Computed values

DFT-r2SCAN gives BaGeP<sub>2</sub> [#122] a m<sub>e</sub>* of 0.36 mₑ.
rVV10 predicts that a 2D sheet of Cu<sub>2</sub>TeBr<sub>6</sub> [#148] (2 layers) has a m<sub>e</sub>* of 0.34 mₑ.
mTASK gives ordered Al<sub>0.25</sub>Ga<sub>0.75</sub>Sb<sub>0.5</sub>As<sub>0.5</sub> [#38] a m<sub>e</sub>* of 0.08 mₑ.
HSE06+D3 predicts that InSbS [#12] has a m<sub>e</sub>* of 0.21 mₑ.
DFT-r2SCAN predicts that AuGaSe<sub>2</sub> (gold gallium selenide) [#84] has a m<sub>e</sub>* of 0.76 mₑ.
DFT-r2SCAN predicts that ordered Cd<sub>0.25</sub>Zn<sub>0.75</sub>Se<sub>0.5</sub>Te<sub>0.5</sub> [#8] has a m<sub>e</sub>* of 0.12 mₑ.
DFT-r2SCAN predicts that Ca2PtO4 [Pbam] has a m<sub>e</sub>* of 1.05 mₑ.
PBEsol+D3 gives Sr<sub>4</sub>PbSe<sub>5</sub> (strontium lead selenide) [#87] a m<sub>e</sub>* of 0.25 mₑ.
HSE12 gives Zn3Se2Te [Cc] a m<sub>e</sub>* of 0.13 mₑ.
mTASK predicts that LiAuH<sub>2</sub> (lithium gold hydride) [#166] has a m<sub>e</sub>* of 0.16 mₑ.
GAM gives Sr<sub>5</sub>Ta<sub>4</sub>O<sub>15</sub> (strontium tantalum oxide) [#164] a m<sub>e</sub>* of 0.79 mₑ.
mTASK gives Cs2HfBr5I [I4mm] (remark: doubtful) a m<sub>e</sub>* of 2.04 mₑ.
r2SCAN+D3(BJ)-ATM predicts that YGaF<sub>6</sub> (yttrium gallium fluoride) [#225] has a m<sub>e</sub>* of 0.61 mₑ.
DFT-r2SCAN predicts that Sr<sub>2</sub>GeNAs [#11] has a m<sub>e</sub>* of 0.26 mₑ.
DFT-PBEsol gives Ra<sub>2</sub>TeH<sub>2</sub> [#139] a m<sub>e</sub>* of 0.35 mₑ.
DFT-PBEsol predicts that Ca3Mg6SbP2As3 [P31m] has a m<sub>e</sub>* of 0.36 mₑ.
DFT (LDA) predicts that CaThBr<sub>6</sub> (calcium thorium bromide) [#51] has a m<sub>e</sub>* of 3.16 mₑ.
rVV10 predicts that a 2D sheet of ZrSnS<sub>2</sub>Se<sub>2</sub> [#31] (1 layer) (remark: doubtful: the gap is so narrow that the bands may be inverted) has a m<sub>e</sub>* of 0.48 mₑ.
DFT (LDA) gives MgAg<sub>2</sub>SiTe<sub>2</sub>S<sub>2</sub> [#5] a m<sub>e</sub>* of 0.14 mₑ.
r2SCAN+D3(BJ) predicts that ordered MoS<sub>0.5</sub>SeTe<sub>0.5</sub> [#8] has a m<sub>e</sub>* of 0.65 mₑ.
SG4 gives Mg3BeC2 [Pn-3m] a m<sub>e</sub>* of 0.25 mₑ.
DFT-r2SCAN gives Ba2AuN [R3m, No. 160] a m<sub>e</sub>* of 0.44 mₑ.
mBEEF gives SrO<sub>3</sub> (strontium oxide) [#41] a m<sub>e</sub>* of 1.23 mₑ.
DFT-r2SCAN gives CuAgSb<sub>2</sub>S<sub>4</sub> [#31] a m<sub>e</sub>* of 0.37 mₑ.
WC gives ordered AlP<sub>0.4</sub>As<sub>0.4</sub>Sb<sub>0.2</sub> [#8] (remark: doubtful) a m<sub>e</sub>* of 0.32 mₑ.
r2SCAN+rVV10 gives Sr<sub>2</sub>Mn<sub>2</sub>SnO<sub>8</sub> (strontium manganese tin oxide) [#12] (remark: doubtful) a m<sub>e</sub>* of 1.82 mₑ.
vdW-DF predicts that Tl<sub>2</sub>InN<sub>3</sub>O<sub>6</sub> [#5] has a m<sub>e</sub>* of 1.26 mₑ.
rVV10 predicts that a 2D sheet of In<sub>3</sub>Ga<sub>3</sub>S<sub>2</sub>Te<sub>4</sub> [#8] (1 layer) has a m<sub>e</sub>* of 0.29 mₑ.
DFT-r2SCAN predicts that K<sub>2</sub>Li<sub>2</sub>SnTe<sub>4</sub> (potassium lithium tin telluride) [#42] has a m<sub>e</sub>* of 0.44 mₑ.
WC predicts that ordered Rb<sub>0.5</sub>K<sub>0.5</sub>N<sub>3</sub> [#97] has a m<sub>e</sub>* of 1.16 mₑ.
DFT-r2SCAN predicts that NiC<sub>4</sub>N<sub>2</sub>H<sub>8</sub>O<sub>4</sub> [#12] has a m<sub>e</sub>* of 1.70 mₑ.
PBEsol+D3 gives a 2D sheet of SiSbSe<sub>3</sub> [#148] (1 layer) a m<sub>e</sub>* of 0.15 mₑ.